Calculated properties

Task: estimate the transition-state theory on HSE06-D3(BJ)//r²SCAN+rVV10 result for the reaction O-H* + AlH3(NMe3) → O-AlH2(NMe3)* + H2 (AlH3(NMe3) = trihydrido(trimethylamine)aluminium) on a-SiO<sub>2</sub> (4.1 OH/nm²) (1.45 nm² surface unit cell, gas-phase pressure of 10 Pa) (remark: r2SCAN+rVV10 missed its lab check on sticking probabilities; one patch of a glass that a learned potential made; the slab has a lower form).
Answer: Arrhenius activation energy of the reaction from the adsorbed state (250 °C) 0.43 eV, log10 of the rate constant of the reaction from the adsorbed state in s⁻¹ (250 °C) 7.7, log10 of the reverse rate constant in s⁻¹ (250 °C) -5.0 and log10 of the reaction probability per collision (250 °C) 0.0

Q: What does transition-state theory on HSE06-D3(BJ)//r²SCAN+rVV10 give for the reaction Ru(dmbd)(CO)3 → Ru(dmbd)(CO)2* + CO (Ru(dmbd)(CO)3 = tricarbonyl(2,3-dimethylbutadiene)ruthenium) on HfO<sub>2</sub>(-111) (monoclinic, chlorinated, terminal Cl 2.3/nm², bridging Cl 6.9/nm²) (1.31 nm² surface unit cell, gas-phase pressure of 10 Pa) (remark: r2SCAN+rVV10 missed its lab check on sticking probabilities; includes the strain of a crowded layer)?
A: The log10 of the net rate per site in s⁻¹, ignoring competing reactions (150 °C) is -12.8, the log10 of the net rate per site in s⁻¹, ignoring competing reactions (250 °C) is -10.4, the log10 of the net rate per site in s⁻¹, ignoring competing reactions (350 °C) is -8.7 and the log10 of the net rate per site in s⁻¹, ignoring competing reactions (450 °C) is -7.5.

Q: What does rev-vdW-DF2//r²SCAN+rVV10 give for an inhibitor layer of 1,2-ethanedithiol (bound by ethanedithiol → C2H5S2* + ½ H2) on bare W(110) (1.48 nm² cell) (remark: r2SCAN+rVV10 missed its lab check on layers' densities and losses)?
A: The reaction energy per added molecule (from 0 to 0.7 per nm²) is -3.56 eV.

Task: estimate the rev-vdW-DF2//r²SCAN+rVV10 result for MoCl5 adsorbed on a full inhibitor layer of phenylphosphonic acid (bound by PhPO3H2 → PC6H6O3* + ½ H2; 4.5 per nm²) on bare TiN(100) (1.78 nm² cell) (remark: not checked against measurements; the adsorbed precursor is ionized, so this holds only at about one per cell).
Answer: molecular adsorption energy (negative if bound) -1.49 eV

Q: What does transition-state theory on r²SCAN+rVV10 give for triisobutylaluminium adsorbed on amorphous Si3N4 with 4.3 NH2 and 4.3 NH per nm² (2.33 nm² cell) (remark: not checked against measurements; one patch of a glass that a learned potential made; the slab has a lower form)?
A: The Arrhenius activation energy of molecular desorption (250 °C) is 1.88 eV, the log10 of the prefactor of molecular desorption in s⁻¹ (250 °C) is 20.0, the log10 of the rate constant of molecular desorption in s⁻¹ (150 °C) is -2.4, the log10 of the rate constant of molecular desorption in s⁻¹ (250 °C) is 1.9, the log10 of the rate constant of molecular desorption in s⁻¹ (350 °C) is 4.8 and the log10 of the rate constant of molecular desorption in s⁻¹ (450 °C) is 6.9.

Q: What does optB88-vdW//r²SCAN+rVV10 give for tricarbonyl(trimethylenemethane)ruthenium adsorbed on a full inhibitor layer of 1,2-ethanedithiol (bound by ethanedithiol → C2H5S2* + ½ H2; 3.2 per nm²), less one molecule per cell, on clean Ru(0001) (slab cell with a surface area of 1.57 nm²) (remark: not checked against measurements; the inhibitors move aside, over an unknown barrier)?
A: The molecular adsorption energy (negative if bound) is -2.42 eV.

Task: estimate the optB88-vdW//r²SCAN+rVV10 result for the reaction [C6H5FN]* + HfCl4 → Cl* + [C6H5FN]HfCl3 at a full inhibitor layer of FC6H4NH2 (bound by FC6H4NH2 → C6H5NF* + ½ H2; 5.4 per nm²) on clean Cu(111) (slab cell with a surface area of 1.48 nm²) (remark: not checked against measurements; a surface atom is drawn up, over an unknown barrier).
Answer: reaction energy (from the separated reactants to the separated products) 1.81 eV